Simulation summary

Crystal	Space group	System	Method	Remark	Result
orthorhombic Si2(CN2)N2	Aea2	Mo at an interstitial site	HSE	-	full width at half maximum of the emission band at 300 K for electron capture at charge +1 0.70 eV
MgHgO2	R-3m	Li on Mg's site	r2SCAN with HSE06 band edges	further charges may be stable	full width at half maximum of the emission band at 300 K for electron capture at charge 0 0.42 eV
Ba2Ca(BO3)2	C2/m	Li on Ca's site	r2SCAN with HSE06 band edges	further charges may be stable	full width at half maximum of the emission band at 300 K for electron capture at charge 0 0.78 eV
tetragonal Sr3Te2S	I4/mmm	S self-interstitial	r2SCAN+rVV10 with HSE06 band edges	further charges may be stable	FWHM at 300 K of the luminescence from hole capture by a centre of charge -2 0.52 eV
monoclinic SrSnV2O8	C2/c	vanadium on the Sn site	r2SCAN with HSE06 band edges	-	full width at half maximum of the emission band at 300 K for electron capture at charge +1 0.61 eV
triclinic diantimony trisulfide	P-1	Sb on the S site, site 2i at 0.28 0.43 0.61	r2SCAN+rVV10 with HSE06 band edges	-	FWHM at 300 K of the luminescence from hole capture by a centre of charge -1 0.36 eV
rock-salt MgS	Fm-3m	Mg vacancy	r2SCAN with HSE06 band edges	-	full width at half maximum of the emission band at 300 K for electron capture at charge -1 0.45 eV
CaFe2O4-type CaCo2O4	-	H at an interstitial site	r2SCAN with HSE06 band edges	-	FWHM at 300 K of the luminescence from hole capture by a centre of charge 0 0.36 eV